{"formula": "PtPd₃Ni₂Si₃", "sg": "Amm2, No. 38", "case": "+3% uniaxial strain along [100]", "xc": "DFT-PBEsol", "electronic DOS in a window of about ±0.2 eV centered on the Fermi energy [states/eV per atom]": 0.233, "E_strained − E_unstrained [meV/atom]": 3.323, "tension-positive uniaxial stress [GPa]": 3.045}
{"formula": "ordered Ge₀.₇₅Si₀.₂₅O₂", "sg": "R3̄, No. 148", "xc": "DFT-PBEsol", "cell volume per atom [A^3/atom]": 8.4}
{"formula": "Heusler MnPd₂Sb", "xc": "DFT-r2SCAN", "computed E_gap [eV]": 0.00}
{"formula": "HfNb₄N₅", "sg": "I4/mmm, No. 139", "case": "at 3 GPa", "xc": "DFT-PBEsol", "electronic DOS in a window of about ±0.2 eV centered on the Fermi energy [states/eV per atom]": 0.373}
{"formula": "Sn₂Si₂CGe₃", "sg": "R3m, No. 160", "xc": "DFT-PBEsol", "formation energy from the elements [eV/atom]": 0.49}
{"formula": "Sr₂TiRuO₆", "sg": "P4/mmm, No. 123", "case": "at 6 GPa", "xc": "DFT-PBEsol", "remark": "doubtful", "spin polarization ratio near the Fermi energy [%]": 18.43, "max. atomic spin moment ms [μ_B]": 0.321}
{"formula": "hcp palladium", "xc": "PET-MAD-S 1.6 (machine-learned potential)", "lowest zone-center optical phonon frequency (negative if imaginary) [cm⁻¹]": 71.38}
{"formula": "ordered AuGa₀.₂₅Al₁.₇₅", "sg": "R3m, No. 160", "xc": "MACE-MPA-0 (machine-learned potential)", "lowest zone-center optical phonon frequency (negative if imaginary) [cm⁻¹]": 39.94}
{"formula": "PtFeCo", "sg": "I4mm, No. 107", "xc": "MACE-MPA-0 (machine-learned potential)", "remark": "doubtful: it relaxed to a cell whose proportions differ from the given one's by over 8%", "lowest zone-center optical phonon frequency (negative if imaginary) [cm⁻¹]": 114.8}
{"formula": "Zn2STe", "sg": "R3m", "case": "+0.8% biaxial strain in the (0001) plane", "xc": "PBE+D3", "computed smallest direct gap [eV]": 0.311}
{"formula": "Pb₃HfTi₂O₉", "sg": "P3̄m1, No. 164", "xc": "DFT-PBEsol", "direction-averaged hole mass mh (harmonic mean) [m0]": 0.453}
{"formula": "In₂CS", "sg": "P3m1, No. 156", "case": "+2% biaxial strain in the (0001) plane", "xc": "DFT-HSE06", "computed E_gap [eV]": 0.44}